The V<sub>P</sub><sup>0</sup> defect (site 2 of 2) in Zr<sub>4</sub>P<sub>3</sub>S in R-3m (32-atom cell) was studied in hybrid DFT (HSE06), where its density of states within about 0.4 eV of the Fermi energy equals 0.424 states/eV per atom.
Within DFT (r2SCAN), the Fe<sub>Pt</sub> defect in MnCo<sub>3</sub>PtNi<sub>3</sub> in Pmm2 (1 in 4) is found to have a density of states within about 0.4 eV of the Fermi energy of 0.789 states/eV per atom, a near-E<sub>F</sub> spin polarization of -59.85 %, a total spin moment per cell of 49.35 Bohr magnetons and a maximum site-projected spin moment of 3.574 Bohr magnetons.
Ta (tantalum) in Im-3m was studied in DFT (LDA), where its density of states within about 0.4 eV of the Fermi energy equals 1.334 states/eV per atom.
Within DFT (r2SCAN), the Ni<sub>Pd</sub> defect in YPdGe<sub>2</sub> in C2/m (1 in 8) (remark: doubtful: the cells may differ in a second way, such as a distortion that only some of them made, so their differences needn't come from the stated change) is found to have a density of states within about 0.4 eV of the Fermi energy of 0.312 states/eV per atom.
Within WC, A15 Nb3Si in Pm-3n is found to have a density of states within about 0.4 eV of the Fermi energy of 1.097 states/eV per atom.
Within hybrid DFT (HSE06), Ca<sub>2</sub>PdZn<sub>7</sub> in P-4m2 (remark: doubtful) is found to have a density of states within about 0.4 eV of the Fermi energy of 0.318 states/eV per atom.
Within rVV10, the Zn<sub>Ni</sub> defect in MgScNi<sub>4</sub> in F-43m (1 in 16) is found to have a density of states within about 0.4 eV of the Fermi energy of 0.767 states/eV per atom.
HfPtGa in P-62c was studied in DFT (PBEsol), where its density of states within about 0.4 eV of the Fermi energy equals 0.348 states/eV per atom.
A (110)-oriented surface of NpSb<sub>2</sub> (neptunium diantimonide) in Cmce (8.6 Å film) was studied in SOGGA, where its density of states within about 0.4 eV of the Fermi energy equals 2.419 states/eV per atom, its near-E<sub>F</sub> spin polarization equals 81.19 % and its maximum site-projected spin moment equals 3.864 Bohr magnetons.
Within hybrid DFT (HSE06), a neutral In vacancy (site 4 of 6) in In6AlP3As4 in Cm (42-atom cell) (remark: doubtful: the cells may differ in a second way, such as a distortion that only some of them made, so their differences needn't come from the stated change) is found to have a density of states within about 0.4 eV of the Fermi energy of 0.362 states/eV per atom.
Within BLYP, Mo<sub>3</sub>Pt<sub>2</sub>Cu<sub>3</sub> in P-4m2 is found to have a density of states within about 0.4 eV of the Fermi energy of 0.666 states/eV per atom.
Ca<sub>3</sub>CoRhO<sub>6</sub> in R-3c was studied in r²SCAN+rVV10 (remark: doubtful: the run may have ended in a false, metastable or unconverged electronic or spin state), where its density of states within about 0.4 eV of the Fermi energy equals 0.401 states/eV per atom and its near-E<sub>F</sub> spin polarization equals -80.00 %.
The La<sub>Ga</sub><sup>0</sup> defect (site 3 of 3) in La<sub>2</sub>Pd<sub>3</sub>Ga<sub>4</sub>Sn in P-4m2 (30-atom cell) was studied in DFT (r2SCAN), where its density of states within about 0.4 eV of the Fermi energy equals 0.485 states/eV per atom.
A vanadium dopant on a Cr site in TaWCr<sub>2</sub> in Fm-3m (1 in 16) was studied in DFT (PBEsol), where its density of states within about 0.4 eV of the Fermi energy equals 0.621 states/eV per atom.
The Pb<sub>Sb</sub> defect in Hf<sub>6</sub>IrSb<sub>2</sub> in P31m (1 in 6) was studied in DFT (r2SCAN), where its density of states within about 0.4 eV of the Fermi energy equals 0.619 states/eV per atom.
MgPt<sub>3</sub> in Cmmm was studied in hybrid DFT (HSE06), where its density of states within about 0.4 eV of the Fermi energy equals 0.541 states/eV per atom.
Hg substituting for Au in Ni4AuIn in F-43m (1 in 4) was studied in DFT (r2SCAN) (remark: not the ground state; doubtful), where its density of states within about 0.4 eV of the Fermi energy equals 1.013 states/eV per atom.
Within hybrid DFT (HSE06), the Mg<sub>Ga</sub><sup>0</sup> defect in MgPdGa in P-6m2 (36-atom cell) is found to have a density of states within about 0.4 eV of the Fermi energy of 0.260 states/eV per atom.
Ag2IrF6 in P-31m was studied in DFT (LDA) (remark: doubtful: it relaxed to a cell whose proportions differ from the given one's by over 8%), where its density of states within about 0.4 eV of the Fermi energy equals 0.656 states/eV per atom, its near-E<sub>F</sub> spin polarization equals -34.75 % and its maximum site-projected spin moment equals 0.422 Bohr magnetons.
Within r²SCAN+SOC, Ca<sub>3</sub>Pd<sub>2</sub>Au in Cmmm is found to have a density of states within about 0.4 eV of the Fermi energy of 0.344 states/eV per atom.
Within DFT (PBEsol), the Si<sub>Al</sub> defect (3-fold site) in PdAl<sub>3</sub> in P2<sub>1</sub>/m (1 in 36) is found to have a density of states within about 0.4 eV of the Fermi energy of 0.285 states/eV per atom.
Within DFT (PBEsol), Pd3Cu2Au3 in Amm2 is found to have a density of states within about 0.4 eV of the Fermi energy of 0.549 states/eV per atom and a Pd<sub>3</sub>Cu<sub>5</sub>–Pd<sub>3</sub>Au<sub>5</sub> mixing energy (Cmmm endmembers as reference) of -7.027 meV per atom.
The Pt<sub>Ru</sub> defect in Zr<sub>2</sub>RuZn in P4/mmm (1 in 8) was studied in DFT (PBEsol), where its density of states within about 0.4 eV of the Fermi energy equals 0.635 states/eV per atom.
Within rVV10, the V<sub>Sn</sub><sup>0</sup> defect in Hf<sub>2</sub>ZrSn<sub>2</sub>Se<sub>10</sub> in P-1 (30-atom cell) is found to have a density of states within about 0.4 eV of the Fermi energy of 0.442 states/eV per atom.
The N<sub>O</sub> defect in K<sub>2</sub>NbRuO<sub>6</sub> in Fm-3m (1 in 24) was studied in r²SCAN+SOC, where its density of states within about 0.4 eV of the Fermi energy equals 0.420 states/eV per atom.
Within DFT (PBEsol), Pt substituting for Ni in Ir2CoNi in I4/mmm (1 in 8) is found to have a density of states within about 0.4 eV of the Fermi energy of 1.431 states/eV per atom, a near-E<sub>F</sub> spin polarization of -11.04 %, a total spin moment per cell of 7.702 Bohr magnetons and a maximum site-projected spin moment of 0.884 Bohr magnetons.
Within vdW-DF3-opt1, a neutral Nb vacancy (next to 8 Ge and 2 Si) in Ti2Nb2Ge7Si in C2 (24-atom cell) is found to have a density of states within about 0.4 eV of the Fermi energy of 0.394 states/eV per atom.
Within hybrid DFT (HSE06), the V<sub>La</sub><sup>0</sup> defect in MgLa<sub>2</sub>Sn<sub>9</sub> in P4/mmm (24-atom cell) is found to have a density of states within about 0.4 eV of the Fermi energy of 0.433 states/eV per atom.
Pd8In2Bi in P4/mmm was studied in hybrid DFT (HSE06), where its density of states within about 0.4 eV of the Fermi energy equals 0.224 states/eV per atom.
Sr substituting for Y (next to 6 Ag and 4 Au) in Y2AuAg3 in P4mm (1 in 8) was studied in DFT (r2SCAN), where its density of states within about 0.4 eV of the Fermi energy equals 0.360 states/eV per atom.
Within hybrid DFT (HSE06), Hf<sub>2</sub>PdNi<sub>3</sub>Al<sub>2</sub> in P-4m2 is found to have a density of states within about 0.4 eV of the Fermi energy of 0.476 states/eV per atom.
Within TM, the Mo<sub>As</sub> defect in Cu<sub>3</sub>AsS<sub>4</sub> in I-42m (1 in 4) is found to have a density of states within about 0.4 eV of the Fermi energy of 0.253 states/eV per atom.